Simulation summary

1. La₃P₂S in P3̄m1, neutral lanthanum vacancy defect (next to 3 P and 3 S), vs. pure elements, 54 atoms/cell: r²SCAN (remark: doubtful) defect formation energy 4.3 eV
2. Nb₄Ti₂N₃ in Cm, hafnium substituting for niobium (site 3 of 3), 1 out of 12: GGA-PBEsol average DOS within approximately ±0.4 eV of the Fermi level 0.455 states/eV per atom
3. Ag₃MnS₄ (100) in I4̄2m, slab thickness = 8.4 Å: HSE12s (remark: doubtful: this k-mesh is coarse for a metal) work function Φ 6.0 eV
4. RhZr₄Ge in I422, tin substituting for germanium, 1 out of 4: rev-vdW-DF2 average DOS within approximately ±0.4 eV of the Fermi level 1.033 states/eV per atom
5. Ni₄Co₂Hf₃Si₆ in C2/m, neutral silicon vacancy defect (site 3 of 3), vs. pure elements, 45 atoms/cell: r²SCAN defect formation energy 2.9 eV
6. CoTi in Pm3̄m, palladium substituting for cobalt, 1 out of 16: GGA-PBEsol unit-cell parameter a 2.953 Å, average bond length at the dopant site (8 nearest neighbors) 2.624 Å, volumetric strain based on volume per atom 1.337 %
7. RuTaPb₂O₆ (112̄0) in R3̄, slab thickness = 11.3 Å: r²SCAN VBM depth below vacuum 4.6 eV
8. Bi₆Y₅La (010) in C2/m, slab thickness = 20.0 Å: optB88-vdW (remark: doubtful: it includes the strain energy of another functional's geometry) specific surface energy 1.1 J/m2